Simulation summary

PBEsol run on MoCo2B4 in #71, +3% equibiaxial strain in (010), other strain components zero finished: mean distance to the nearest neighbour = 1.977 Å, shortest distance from B to its first shell of neighbours = 1.834 Å, longest distance from B to its first shell of neighbours = 2.067 Å
MS2 run on In3GaSe3S, two-dimensional (2D) nanosheet, strained +1.5% along both in-plane axes finished: electron affinity = 4.56 eV